Simulation summary

compound & symmetry & case & theory & transition level above valence band (+1/-1) [eV] & transition level below conduction band (+1/-1) [eV] \\
\hline
ZnAlAsS & R3m & S-site F & r2SCAN with HSE06 band edges & 1.64 & 0.63 \\